HSE06 predicts that the (11-20) surface plane of CdHgSSe in R3m (4.3 Å thin film) has a conduction band minimum below the vacuum level of 3.9 eV.

HSE03 predicts that a free-standing 2D crystal of HfSSe in P-3m1 (1L) (remark: doubtful) has a conduction band minimum below the vacuum level of 4.9 eV.